formula & space group & method & result \\
\hline
boron phosphide & R3m & DFT-HSE06 & net magnetization 0.0 Bohr magnetons per atom \\
Pt2MoO4 & P2/c & DFT-r2SCAN & density 10.55 g/cm3; ΔE vs. competing phases 27 meV per atom; E_coh 5.35 eV atom⁻¹; density of states at the Fermi level 0.15 per eV per atom \\
Heusler Co2HfSn & Fm-3m & DFT-r2SCAN & bulk modulus 171 GPa \\
Mo2Si2O7 & C2/m & r²SCAN+U & highest magnetic moment on any atom 1.77 Bohr magnetons; saturation magnetic polarisation Js 0.00 T; min(E_non-FM) − EFM -11 meV per magnetic atom \\
C15 LaOs2 & Fd-3m & DFT-r2SCAN & net magnetization 0.0 Bohr magnetons per atom \\
TiMo2Sb3Te4 & Fmm2 & r²SCAN+rVV10 & V/N 23 A^3/atom \\
bismuth copper oxyselenide & P4/nmm & r²SCAN+rVV10 & V/N 17 A^3/atom \\
NaCl-type scandium monosulfide & - & time-dependent r²SCAN & energy loss at the strongest EEL peak by time-dependent density functional theory 21.0 eV \\